Calculated properties

RbVGe3O8 (Cm) was studied in r²SCAN, where its max. atomic spin moment m$_{s}$ equals 1.770 Bohr magnetons.

WMo$_{3}$S$_{8}$ (No. 44) (-0.8% biaxial strain in the (010) plane) was studied in vdW-DF-cx, where its hole effective mass m$_{h}$* harmonically averaged over directions equals 0.711 mₑ.

Within PET-MAD-S 1.6 (machine-learned potential), ZnCdBi4Se8 (C2) is found to have a ΔH$_{f}$ of -0.36 eV/atom.

Rb$_{2}$Au$_{2}$I$_{5}$Cl (No. 8) (-2% biaxial strain in the (100) plane) was studied in r²SCAN, where its computed lowest direct bandgap equals 0.598 eV.

Within PBEsol0, Pb$_{3}$WO$_{5}$BrCl (No. 63) (-3% biaxial strain in the (010) plane) is found to have a computed electronic band gap of 3.84 eV.

Hf$_{2}$VS$_{6}$ (No. 12) was studied in PBE+D3(BJ), where its electronic density of states near the Fermi level (within about 0.2 eV) equals 0.466 states/eV per atom, its spin polarization around the Fermi energy equals 93.96 % and its max. atomic spin moment m$_{s}$ equals 0.995 Bohr magnetons.

InGa$_{2}$N$_{3}$ (No. 8) was studied in PW91, where its V/N equals 13.3 Å³ per atom.

Within DFT-LDA, WRu$_{3}$O$_{8}$ (No. 47) (+0.5% biaxial strain in the (001) plane) is found to have an electronic density of states near the Fermi level (within about 0.4 eV) of 0.704 states/eV per atom, a strain energy E$_{s}$ of 1.090 meV per atom and an average in-plane normal stress (+ tensile, − compressive) of 3.321 GPa.

Within PET-OMat-S (machine-learned potential), Ag$_{6}$TeSe$_{5}$ (No. 156) (+0.75% uniaxial strain along [0001]) is found to have a strain energy E$_{s}$ of 0.298 meV per atom and a uniaxial normal stress (compression negative) of 0.476 GPa.

natrite (sodium carbonate) (+1.5% biaxial strain in the (001) plane) was studied in GGA-PBEsol, where its effective mass of electrons equals 0.61 mₑ.

Within r²SCAN, Ca$_{2}$NF (calcium nitride fluoride) (No. 164) is found to have a ΔH$_{f}$ of -2.17 eV/atom.

Within PET-MAD-S 1.6 (machine-learned potential), Ge$_{5}$HfN$_{8}$ (No. 6) is found to have a lowest zone-centre optic mode frequency (negative when imaginary) of 58.59 1/cm.